Computed values

At the DFT (r2SCAN) level, trigonal Al4V8C3N (space group P-3m1) shows a free-carrier plasma frequency of 3.86 eV, a Fermi velocity v_F (rms) of 3.37 ×10⁵ m/s, a ρλ of 12.7 ×10⁻¹⁶ Ω m², a lowest free-carrier plasma energy of 1.58 eV, a ħω_p (max) of 4.59 eV and a resistivity × MFP along the best axis of 9.24 ×10⁻¹⁶ Ω m².
According to DFT (r2SCAN), monoclinic Y6C2Te3S (space group C2/m) has an Y 4d PDOS at E_F (states/eV/Y atom) of 0.57, a C 2p PDOS at E_F (states/eV/C atom) of 0.083, a Te 5s PDOS at E_F (states/eV/Te atom) of 0.005, a Te 5p PDOS at E_F (states/eV/Te atom) of 0.079 and a S 3p PDOS at E_F (states/eV/S atom) of 0.033.